Computed values

Crystal  Space group  Case  Method  Calculated Eg^dir [eV]
Mo2 S2 Se1 Te1  No. 156  -1% biaxial strain in the (0001) plane  r²SCAN+D3(BJ)  1.358